DFT results

monoclinic hafnium oxide in P21/c, In_Hf-In_Hf, most stable geometry for each charge state by HSE06 (remark: not checked against measurements) -> lowest eigenvalue of the elastic dipole tensor in charge state 0 (positive for lattice expansion) 1.5 eV, middle principal value of the elastic dipole tensor Pij at q = 0 (positive = expands the crystal) 8.6 eV, maximum eigenvalue of the elastic dipole tensor Pij for q = 0 (positive = expansive) 14.6 eV
wurtzite gallium nitride, Cd_Ga-H_i, most stable geometry for each charge state by r2SCAN (remark: not checked against measurements) -> lowest eigenvalue of the elastic dipole tensor in charge state 0 (positive for lattice expansion) 10.9 eV, middle principal value of the elastic dipole tensor Pij at q = 0 (positive = expands the crystal) 15.1 eV, maximum eigenvalue of the elastic dipole tensor Pij for q = 0 (positive = expansive) 15.1 eV
cubic yttrium oxide in Ia-3, Hf_Y-V_Y, in the energetically most favorable arrangement on its migration route by r2SCAN (remark: a rival form or path lies close; not checked against measurements) -> algebraically smallest eigenvalue of Pij, the elastic dipole tensor, in the -2 charge state with EF at the valence-band edge (positive if the crystal expands) -3.8 eV, P2 (principal elastic dipole components ordered P1 ≤ P2 ≤ P3, positive = expansive), q = -2, EF = E_VBM 0.6 eV, largest principal value of the elastic dipole tensor in charge state -2 with the Fermi level at the VBM (positive for lattice expansion) 8.8 eV
alpha-quartz SiO2 in P3221, C on O's site next to P on Si's site, in its lowest form at each charge by r2SCAN (remark: the supercell may bias an open shell's anisotropy; not checked against measurements) -> lowest eigenvalue of the elastic dipole tensor in charge state 0 (positive for lattice expansion) -2.1 eV, middle principal value of the elastic dipole tensor Pij at q = 0 (positive = expands the crystal) -0.7 eV, maximum eigenvalue of the elastic dipole tensor Pij for q = 0 (positive = expansive) 3.8 eV
4H-SiC in P63mc, As on Si's site next to S on C's site, in its lowest form at each charge by r2SCAN (remark: the pair may not be bound; not checked against measurements) -> algebraically smallest eigenvalue of Pij, the elastic dipole tensor, in the +3 charge state with EF at the valence-band edge (positive if the crystal expands) 8.3 eV, P2 (principal elastic dipole components ordered P1 ≤ P2 ≤ P3, positive = expansive), q = +3, EF = E_VBM 22.0 eV, largest principal value of the elastic dipole tensor in charge state +3 with the Fermi level at the VBM (positive for lattice expansion) 22.3 eV
CuAu-I ordered In0.5Ga0.5As in P-4m2, Sb_Ga defect, chemically ordered alloy, most stable configuration at every charge state by DD-r²SCAN (remark: not checked against measurements) -> algebraically smallest eigenvalue of Pij, the elastic dipole tensor, in the +1 charge state with EF at the valence-band edge (positive if the crystal expands) 5.9 eV, P2 (principal elastic dipole components ordered P1 ≤ P2 ≤ P3, positive = expansive), q = +1, EF = E_VBM 9.5 eV, largest principal value of the elastic dipole tensor in charge state +1 with the Fermi level at the VBM (positive for lattice expansion) 9.5 eV
α-alumina in R-3c, Hf_Al-Zr_Al, most stable geometry for each charge state by HSE06 (remark: the supercell may bias an open shell's anisotropy; not checked against measurements) -> algebraically smallest eigenvalue of Pij, the elastic dipole tensor, in the -1 charge state with EF at the valence-band edge (positive if the crystal expands) 30.7 eV, P2 (principal elastic dipole components ordered P1 ≤ P2 ≤ P3, positive = expansive), q = -1, EF = E_VBM 41.6 eV, largest principal value of the elastic dipole tensor in charge state -1 with the Fermi level at the VBM (positive for lattice expansion) 53.0 eV
hafnium silicate (HfSiO4) in I41/amd, P_Si-Y_Hf, most stable geometry for each charge state by HSE06 (remark: the supercell may bias an open shell's anisotropy; not checked against measurements) -> algebraically smallest eigenvalue of Pij, the elastic dipole tensor, in the +1 charge state with EF at the valence-band edge (positive if the crystal expands) 6.1 eV, P2 (principal elastic dipole components ordered P1 ≤ P2 ≤ P3, positive = expansive), q = +1, EF = E_VBM 11.1 eV, largest principal value of the elastic dipole tensor in charge state +1 with the Fermi level at the VBM (positive for lattice expansion) 14.9 eV